Simulation summary

Au2BaGeS4 in I222 was studied in r2SCAN+rVV10 shifted to the HSE06 gap, where its calculated absorption threshold measured from the band-gap energy equals 1.24 eV, its absorption threshold for vertical transitions at α = 10 μm⁻¹ equals 3.21 eV, its 589 nm absorption coefficient due to k-conserving transitions equals 0.30 per μm and its photovoltaic efficiency limit of a 0.5 μm film from direct optical transitions equals 9.3 %.